Simulation summary

According to r2SCAN ΔSCF, the (Ta_Hf + H_i) complex in HfO4Zr (Pc) (polar orthorhombic phase, Hf and Zr in alternate (001) planes, charge -2, atom: Ta with 1 H at 1.79 Å and 6 O at 2.07 to 2.27 Å, part of the defect) (remark: such values missed their lab check, which had only other elements; the frozen core may make Ta's shifts 10 to 20% too large) has a Ta 4f XPS chemical shift vs. Ta on the Hf site (q = +1) of -2.64 eV, an initial-state component of the Ta 4f XPS chemical shift, referenced to tantalum substituting for hafnium in the +1 charge state of -2.11 eV and a Ta 4f XPS shift due to final-state effects (referenced to tantalum substituting for hafnium in the +1 charge state) of -0.53 eV.

According to HSE06 ΔSCF on r2SCAN geometries, Si on Zr's site next to Ta on Zr's site in monoclinic ZrO2 (P21/c) (charge +1, atom: Ta with 7 O at 1.95 to 2.24 Å, part of the defect) (remark: such values missed their lab check, which had only other elements; the frozen core may make Ta's shifts 10 to 20% too large) has a Ta 4f XPS chemical shift vs. Ta on the Zr site (q = +1) of -0.39 eV.